| crystal | case | functional | remark | result |
|---|---|---|---|---|
| α-AlF3(01-12) plus one AlF3 unit | ligand transfer F* + SiCl(CH3)3 → Cl* + SiF(CH3)3, which hands Cl to the added Al atom (originally bonded to 5 F), 1.92 nm² cell | r2SCAN+rVV10 | - | TS Bader partial charge on the reacting Al atom 2.63 e; TS Bader partial charge on the reacting F atom -0.90 e; TS Bader partial charge on the reacting Si atom 2.93 e; TS Bader partial charge on the reacting Cl atom -0.76 e |
| amorphous Al2O3 with 7.2 OH/nm² | reaction OH* + OctSH → C8H17S* + H2O (OctSH = 1-octanethiol), 2.22 nm² cell | r2SCAN+rVV10 | one patch of a glass that a learned potential made; the slab has a lower form | partial charge of the reacting Al atom at the transition state from Bader analysis 2.58 e; partial charge of the reacting O atom at the transition state from Bader analysis -1.34 e; partial charge of the reacting S atom at the transition state from Bader analysis -0.62 e; partial charge of the reacting H atom at the transition state from Bader analysis 0.49 e |
| alpha-cristobalite SiO2 (101) surface, single silanol coverage 4.9 /nm² | reaction O-AlMe(OiPr)* + H2O → O-Al(OH)(OiPr)* + CH4 (co-reactant's ligand exchange; following O-H* + AlMe2(OiPr) → O-AlMe(OiPr)* + CH4; the grafted Al is bonded to one O and one OH of the surface), 1.63 nm² cell | r2SCAN+rVV10 | - | QTAIM (Bader) charge of the reacting Al atom at the transition state 2.57 e; QTAIM (Bader) charge of the reacting C atom at the transition state -0.64 e; QTAIM (Bader) charge of the reacting O atom at the transition state -1.35 e; QTAIM (Bader) charge of the reacting H atom at the transition state 0.52 e |
| clean Mo(110) | reaction AlEt3 → AlEt2* + Et* (AlEt3 = triethylaluminium) at a full inhibitor layer of (dimethylamino)trimethylsilane (bound by SiMe3(NMe2) → SiC5H14N* + ½ H2; 2.0 per nm²), less one molecule per cell,, 1.54 nm² cell | r2SCAN+rVV10 | - | partial charge of the reacting Al atom at the transition state from Bader analysis 1.89 e; partial charge of the reacting C atom at the transition state from Bader analysis -0.37 e |
| NiAl(110) with 1.1 Br per nm² on its terrace | etch step *NiBr + *Br → NiBr2(g) (the Ni is an adatom, and takes Br from the terrace), 0.92 nm² cell | r2SCAN+rVV10 | - | TS Bader partial charge on the reacting Al atom 1.76 e; TS Bader partial charge on the reacting Br atom -0.65 e |
| AlOF (amorphous) | ligand transfer F* + SiCl4 → Cl* + SiFCl3, which hands Cl to a top Al atom (originally bonded to 4 F and 2 O), 1.39 nm² cell | r2SCAN+rVV10 | one site of one small amorphous model; the starting site has a lower form | TS Bader partial charge on the reacting Al atom 2.61 e; TS Bader partial charge on the reacting F atom -0.93 e; TS Bader partial charge on the reacting Si atom 3.04 e; TS Bader partial charge on the reacting Cl atom -0.74 e |
| AlN(10-10) clean surface | reaction NH3(g) → NH2* + H* (dissociative adsorption; NH2 goes to the Al atom and H to the N atom) at two bonded surface atoms (bare Al and bare N), 1.23 nm² cell | r2SCAN+rVV10 | - | QTAIM (Bader) charge of the reacting Al atom at the transition state 2.51 e; QTAIM (Bader) charge of the reacting H atom at the transition state 0.48 e |
| bare Ru(0001) | reaction AlMe2(OiPr) → AlMe(OiPr)* + Me* (AlMe2(OiPr) = isopropoxodimethylaluminium) at a full inhibitor layer of acetylacetone (enol) (bound by Hacac → C5H7O2* + ½ H2; 2.5 per nm²), 1.57 nm² cell | r2SCAN+rVV10 | the inhibitors move aside, over an unknown barrier | partial charge of the reacting Al atom at the transition state from Bader analysis 2.22 e; partial charge of the reacting C atom at the transition state from Bader analysis -0.40 e |